Calculated properties

formula & case & functional & remark & binding energy offset of the zirconium 3d5/2 photoemission peak from the substrate's own peak [eV] & initial-state component of the Zr 3d5/2 binding energy shift with respect to the substrate line [eV] & Zr 3d5/2 XPS shift due to final-state effects, measured from the substrate's own peak [eV] \\
\hline
hydroxyl-covered monoclinic ZrO$_2$($\bar{1}$11) with a bridging OH density of 4.5 × 10¹⁴ cm⁻² & surface Zr atom (bonded to 6 O and H; 1.8 Å below the adsorbate-free surface's top heavy atom) beside intact adsorbed SiH2(NEt2)2, coverage = 0.75/nm2 & r²SCAN ΔSCF on r²SCAN+rVV10 geometries & its lab check passed, but had no case like this; a bond of the surface opens; less sure for a transition metal in a compound & 0.09 & 0.08 & 0.01 \\